{"compound": "V2TiC2", "space_group": "R-3m", "method": "HSE06", "C33 [GPa]": 529.5, "C44 [GPa]": 123.8, "ν_VRH": 0.247, "longitudinal wave velocity of the polycrystalline aggregate [km/s]": 9.174, "vt (polycrystal) [km/s]": 5.316, "ΘD (elastic) [K]": 806.7}
{"compound": "B3P2Bi", "space_group": "P3m1", "method": "r2SCAN", "C33 [GPa]": 325.0, "C44 [GPa]": 93.49, "ν_VRH": 0.179, "longitudinal wave velocity of the polycrystalline aggregate [km/s]": 6.757, "vt (polycrystal) [km/s]": 4.223, "ΘD (elastic) [K]": 569.3}